With N12, we obtain for a PdAuCuSn<sub>2</sub>(11-20) slab (space group P3m1) (6.6 Å film) a computed energy gap of 0.00 eV. With HSE12s, we obtain for a Sc<sub>2</sub>HfIn<sub>3</sub>(1 0 1) slab (space group P4/mmm) (6.1 Å film) a computed energy gap of 0.00 eV. Calculations on InGaSTe (space group R3m) with r2SCAN+D3(BJ) yield a computed energy gap of 1.03 eV. Calculations on Ir<sub>6</sub>Zn<sub>5</sub>Ge (space group Cmmm) with HSEsol yield a computed energy gap of 0.00 eV. Calculations on a NiAs-type ScTe(11-20) slab (space group P6<sub>3</sub>/mmc) (10.1 Å film) with r2SCAN+SOC yield a computed energy gap of 0.00 eV. With HSE06, we obtain for a Nb<sub>3</sub>Ag<sub>2</sub>(1 1 0) slab (space group I4/mmm) (4.7 Å film) a computed energy gap of 0.00 eV. With vdW-DF3-opt2, we obtain for a (100) slab of Co<sub>2</sub>N (about 8 Å thick) a computed energy gap of 0.00 eV. Calculations on Pd<sub>5</sub>PtSn<sub>8</sub> (space group P2/m) with GGA-PBEsol yield a computed energy gap of 0.00 eV. With HSE06, we obtain for TiPdAu (space group I4mm) a computed energy gap of 0.00 eV. With HSE06, we obtain for a CuSn<sub>2</sub>(1 0 0) slab (space group Pnma) (10.7 Å film) a computed energy gap of 0.00 eV. With N12, we obtain for an ordered Cd<sub>0.5</sub>Zn<sub>0.5</sub>S(1 1 0) slab (space group Pmc2<sub>1</sub>) (10.2 Å film) a computed energy gap of 2.03 eV. With r²SCAN, we obtain for a Sc<sub>2</sub>Te<sub>3</sub>(0 1 0) slab (space group C2/m) (12.2 Å film) a computed energy gap of 0.92 eV. Calculations on the (010) surface of V4Ni2P3 (space group Amm2) (10.5 Å film) with HISS yield a computed energy gap of 0.00 eV. With HSE06, we obtain for an AgP<sub>3</sub>O<sub>8</sub>(1 1 0) slab (space group C2/m) (8.2 Å film) a computed energy gap of 5.08 eV. Calculations on a TaCuZn<sub>2</sub>(1 1 0) slab (space group P4mm) (4.0 Å film) with HSE06 yield a computed energy gap of 0.00 eV. With LDA, we obtain for Na<sub>4</sub>GaI<sub>5</sub> (space group C2/m) a computed energy gap of 2.95 eV. Calculations on a SrAu<sub>2</sub>AgZn<sub>2</sub>(10-10) slab (space group P-3m1) (7.7 Å film) with HSE06 yield a computed energy gap of 0.00 eV. With GW (G0W0@r2SCAN), we obtain for a Ca<sub>2</sub>Hf<sub>3</sub>O<sub>8</sub>(1 1 0) slab (space group C2/m) (5.5 Å film) a computed energy gap of 6.04 eV. With GGA-PBEsol, we obtain for a GdNiO<sub>3</sub>(1 0 0) slab (space group Pnma) (8.2 Å film) (remark: doubtful: the gap is so narrow that the bands may be crossed or inverted) a computed energy gap of 0.04 eV. Calculations on Au<sub>3</sub>GeSb (space group P-1) with HSE06 yield a computed energy gap of 0.00 eV. Calculations on BaY<sub>3</sub>Ru (space group P6<sub>3</sub>/mmc) with HSE06 yield a computed energy gap of 0.00 eV. Calculations on a Ta<sub>2</sub>CN(11-20) slab (space group P-6m2) (5.9 Å film) with MS1 yield a computed energy gap of 0.00 eV. Calculations on a Ni<sub>2</sub>GaGe<sub>2</sub>(1 0 0) slab (space group Pmmn) (6.0 Å film) with HSE06 yield a computed energy gap of 0.00 eV. Calculations on a (10-10) film of Mg3Y2Au4 (about 8 Å thick (on the ordered crystal's own axes), with Cu for the outermost Au) with HSE06 yield a computed energy gap of 0.00 eV.